electron-induced loss of a singly charged fluorine cation from gas-phase IrF2(OH) leaving neutral IrF(OH) and 2 free electrons by PBE0-D3(BJ)//ωB97X-D3(BJ) (remark: not checked against measurements) => thermochemical reaction threshold ΔE(0 K) 20.87 eV
amorphous phase of In-Ga-Zn-O with 10:1:1 cation stoichiometry, O atom (bonded to 4 In; 2.80 Å from the defect) at an O vacancy (charge 0; the missing O was bonded to 3 In; nearest metals In at 1.5 Å, In at 1.9 Å, In at 2.6 Å, In at 3.0 Å and In at 3.5 Å) by r2SCAN (remark: not checked against measurements; a learned potential made the glass; with the core hole its sign may differ) => initial-state O 1s core-level shift (CLS) from the mean O binding energy in the defect-free film 0.14 eV, O 1s binding energy shift in the initial-state approximation, relative to the same atom without the defect 0.23 eV